DFT results

At the r²SCAN level, CaAuSn (space group F-43m) shows a density of 7.57 g/cm³, an energy above competing phases of 90 meV/atom, a cohesive energy of 3.63 eV/atom and a states at Fermi level of 0.69 per eV per atom.
At the r²SCAN level, Ir<sub>2</sub>KSiB (space group I4mm) shows a magnetic moment of 0.00 μB/atom.
At the r²SCAN level, Al<sub>3</sub>ScSiC<sub>4</sub> (space group P3m1) shows a magnetic moment of 0.00 μB/atom.
At the r²SCAN level, Hf<sub>3</sub>GeO<sub>8</sub> (space group I-42m) shows a magnetic moment of 0.00 μB/atom.
According to PET-OMat corrected by r²SCAN+rVV10, by classical dynamics, Na3DyCl6 (space group P-31c) (element: Na, temperature: 600, vacancies: 2) (remark: an upper limit) has a log10 of Na's tracer diffusion coefficient (or its upper limit) at 600 K with 2% of its sites empty, in dynamics under a potential corrected by DFT of -6.15 cm²/s and a log ionic conductivity of Na (or its upper limit) at 600 K with 2% of its sites empty of -1.29 log₁₀ of S/cm.
At the VASP (PBEsol with hybrid band edges) level, ZnTe, doped with 10^19.22 cm⁻³ P, grown at 1000 °C with anion share 0 shows a log10 of the holes per cm³ of 19.13, a log10 of the compensating charge per cm³ of 18.46 and a supersaturation of -0.147 eV.
According to r²SCAN, PdNiAs (space group P-62m) has a density of 9.64 g/cm³, an energy above competing phases of 27 meV/atom, a cohesive energy of 4.18 eV/atom and a states at Fermi level of 0.62 per eV per atom. Experimentally, PdNiAs (majakite) has a density of 10.5 g/cm³ (calculated from cell, X-ray).
At the r²SCAN with independent particles and HSE06's gap level, sodium bismuthate (space group Cmcm) (gap: HSE06, wavelength: 589, thickness: 500) shows a spread of the onset of absorption between polarisations of 0.27 eV, an absorption coefficient at 589 nm of 1.06 per μm, a limiting solar efficiency of a film 500 nm thick of 18.2 % and an electronic permittivity by independent particles of 4.58.
According to r²SCAN, orthorhombic SmFe2B2 (space group #70) has a formation energy of -0.23 eV/atom.
According to r²SCAN+rVV10, the (0001) surface of RbHf2N3 (space group P-3m1) (another cut) (remark: may be polar) has a surface energy of 2.25 J/m2.
According to r²SCAN, MgO: MgO with 1 B, 1 C and 1 H added, and 1 O removed, in charge state +2, structure b76620 has an energy from the start of -2.35 eV.
At the HSE level, TiAlCsO<sub>4</sub> (space group F-43m) shows a calculated least direct gap of 6.04 eV.
At the DFT code (PBEsol) level, Si: the Si(001) surface with 3 Cl, 1 P and 1 Si added, structure e0b22a shows an energy from the start of -0.38 eV.
At the r²SCAN level, CuGaI4 (space group I-4) shows a magnetic moment of 0.00 μB/atom.
At the r²SCAN level, ZrO2: monoclinic ZrO2 with 2 Al and 1 Cl added, and 2 Zr removed, in charge state −1, structure 8a3fea shows an energy from the start of -0.73 eV.
According to VASP (LAK), the cation-first AlGaP<sub>2</sub>/GaAs interface with GaAs under −1% strain (remark: positive if it keeps its carrier in the second material) has a valence band offset of 0.723 eV and a conduction band offset of -0.209 eV.